Computed values

F-43m BeTe(110) on P-4m2 AlInP2(100) [zincblende (110)], fit 3 was studied in r2SCAN+rVV10 with HSE06 band edges (remark: this method missed its lab check), where its valence band offset E_v(BeTe) − E_v(AlInP2) equals 0.23 eV and its conduction band offset E_c(BeTe) − E_c(AlInP2) equals 0.43 eV.